Computed values

Compound	Symmetry	Case	Theory	Result
NH4Cl·NH3	Pca21	-	r2SCAN+rVV10	hole eff. mass (b direction) 12 m0; hole effective mass along [100] 30 m0; hole effective mass along [001] 31 m0
ordered Zr0.125Ti0.875N	Fm-3m, cubic	-	DFT-r2SCAN	ΔH_f -1.91 eV per atom
CeCuOS	P4/nmm	-	DFT-r2SCAN	Ce magnetic moment 0.92 μB
EuIF	P4/nmm	151Eu Mössbauer spectrum	r2SCAN+rVV10	chemical isomer shift of europium with respect to EuF3 -14.2 mm/s; electric quadrupole interaction parameter eQV_zz for europium 9.84 mm/s; electric field gradient (EFG) V_zz at europium nuclei 7.83 ×10²¹ V/m²; EFG asymmetry parameter η at the Eu site 0.00
Tl2MnCrBr6	I4/m	-	r2SCAN+U+rVV10	conduction-band effective mass 2.80 m0
La-In-Bi compound La12In3Bi	P4/mmm, tetragonal	-	DFT-r2SCAN	ΔH_f -0.44 eV per atom
bismuth antimonide BiSb3	Pmm2, orthorhombic	-	r2SCAN+rVV10	density of states at the Fermi energy including spin-orbit interaction 0.08 per eV per atom
Ni4Zn5Ga	C2/m	-	DFT-r2SCAN	bulk elastic modulus 130 GPa
rubidium dysprosium magnesium telluride RbDyMgTe3	Cmcm, orthorhombic	-	r2SCAN+rVV10	conduction-band effective mass 0.49 m0
YPt2Al	Pnma	-	DFT-r2SCAN	V/N 18.2 Å^3/atom
Mg-Ag-Bi compound Mg2Ag2Bi	P4/mbm, tetragonal	-	DFT-r2SCAN	electric field gradient (EFG) V_zz at magnesium nuclei 1.56 ×10²¹ V/m²; EFG asymmetry parameter η at the Mg site 0.31; magnitude of the Mg quadrupole coupling constant 7.49 MHz; highest pure quadrupole resonance frequency of magnesium 2.21 MHz; electric field gradient (EFG) V_zz at silver nuclei -4.26 ×10²¹ V/m²; EFG asymmetry parameter η at the Ag site 0.11
Sc4GeSbSe2	P2/m, monoclinic	-	DFT-r2SCAN	elastic tensor component C11 138 GPa; elastic tensor component C12 43.5 GPa; elastic tensor component C13 51.5 GPa; elastic tensor component C22 141 GPa; elastic tensor component C23 51.3 GPa; elastic tensor component C33 131 GPa